Pd5Mg (space group Cmmm) (-1.2% biaxial strain in the (001) plane) was studied in EAM (force field) (remark: without LO-TO splitting), where its top zone-centre optical mode equals 346 cm⁻¹.